First-principles data

crystal; symmetry; method; DOS near EF (about ±0.2 eV) [states/eV per atom]
RuIr7; Fm-3m; DFT (LDA); 0.826